Calculated properties

Ruddlesden-Popper-type Sr2TiO4, strained (001) film, lattice-matched in plane to SrRuO3, I4/mmm structure by DFT (LDA) (remark: not checked against measurements) → calculated energy gap 1.95 eV
borophosphosilicate glass (BPSG) with 3 B and 2 P atoms per 14 Si atoms (Si28B6P4O75 cell), reaction B-O + HCl → B-Cl + H-O of one molecule with one B-O bond, at a single typical bond 1.36 Å long, where the attacked boron has 3 B–O bonds and the leaving oxygen has 1 O–B and 1 O–Si bonds 137° apart by r²SCAN+rVV10 (remark: the glass is a bond-switching model) → zero-point vibrational energy correction for the pre-reactive complex with respect to the separated molecule and glass 0.07 eV
cubic titanium nitride (TiN) (space group Fm-3m, #225), unsupported Ø 0.79 nm nanowire with [111] axial orientation, made, 38 atoms per unit cell, composition Ti19N19 by DFT (r2SCAN) (remark: magnetic here, unlike the bulk, perhaps spuriously) → average bond length change upon relaxation from the ideal cut -3.4 %, maximum internuclear distance across the wire 6.5 Å
GaN:O (P63mc, [O] = 2.7×10²¹ cm⁻³, 6.25% of N sites), regularly spaced neutral dopants, constrained to the pristine r2SCAN cell, no SO coupling by DFT (r2SCAN) (remark: not checked against measurements) → v_doped/v_undoped (band velocity at the Fermi surface, supercell folding corrected) 1.04, spectral weight of the band crossing EF after unfolding 81 %, O contribution to the band at the Fermi level 9.0 %, wavefunction weight of the undoped band on the replaced atom at kF 4.1 %